DFT results

Y6Co3Ni (space group Pmn21, orthorhombic) / r2SCAN / bulk modulus: 54 GPa
VCr2As3 (space group P63/mcm, hexagonal) / r2SCAN / bulk modulus: 106 GPa
In4Bi3Sb (space group P4mm) / r²SCAN+rVV10 / bulk modulus: 36 GPa
fcc copper / r2SCAN / bulk modulus: 163 GPa; vs measured: bulk modulus = 140 GPa (cold-drawn)
Na3BI6 (space group C2/m) / r2SCAN / bulk modulus: 7 GPa
Dy2MgS4 (space group Cmc21, orthorhombic) / r2SCAN / bulk modulus: 77 GPa
Mg9V16O25 (space group C2/m) / r²SCAN+U / bulk modulus: 178 GPa
P12O25 (space group P21/m, monoclinic) / r²SCAN+rVV10 / bulk modulus: 44 GPa
MnFeGe (space group P-3m1, trigonal) / r2SCAN / bulk modulus: 96 GPa
HfNb3Fe8 (space group P3m1) / r2SCAN / bulk modulus: 167 GPa
Zr8TaN9 (space group I4/mmm) / r2SCAN / bulk modulus: 271 GPa
KBa11Ti9V3N24 (space group Cmm2, orthorhombic) / r2SCAN / bulk modulus: 107 GPa
Na2NiScO4 (space group P-1, triclinic) / r2SCAN / bulk modulus: 119 GPa
MnP2O7 (space group Pa-3, cubic) / r²SCAN+U / bulk modulus: 101 GPa
Li2Cu4AuAsCl (space group P4/nmm, tetragonal) / r2SCAN / bulk modulus: 63 GPa
Sc10Ti13N27 (space group Cm, monoclinic) / r2SCAN / bulk modulus: 193 GPa
Hg2SnS4 (space group P-42m, tetragonal) / r²SCAN+rVV10 / bulk modulus: 37 GPa
Mg6Ti2O9 (space group C2/m, monoclinic) / r²SCAN+U / bulk modulus: 165 GPa
K2MnV2O7 (space group P-421m, tetragonal) / r²SCAN+U / bulk modulus: 39 GPa
SrGa2Sb2 (space group P63/mmc, hexagonal) / r²SCAN+rVV10 / bulk modulus: 48 GPa
Nb5As4 (space group I4/m, tetragonal) / PBEsol / bulk modulus: 121 GPa
MnNi4Be2Ga (space group P4/nmm) / r2SCAN / bulk modulus: 179 GPa
Re3OsN (space group Pmm2, orthorhombic) / r2SCAN / bulk modulus: 418 GPa
Rh4CdZn4 (space group I4mm, tetragonal) / r2SCAN / bulk modulus: 154 GPa
cubic perovskite barium zirconium oxide / r2SCAN / bulk modulus: 163 GPa
TeSe2 (space group P31) / r²SCAN+D4 / bulk modulus: 19 GPa
TaMoO4 (space group I41md, tetragonal) / r2SCAN / bulk modulus: 232 GPa
TiMn2 (space group Fd-3m, cubic), NSP calculation / r2SCAN / bulk modulus: 236 GPa
Ti2OsO6 (space group P21/c, monoclinic) / r²SCAN+U / bulk modulus: 248 GPa
Cu2Be (space group Fm-3m, cubic) / r2SCAN / bulk modulus: 157 GPa
BaMn2N2 (space group Pnma, orthorhombic) / r2SCAN / bulk modulus: 92 GPa
Al2WO6 (space group P-31m, trigonal) / r2SCAN / bulk modulus: 270 GPa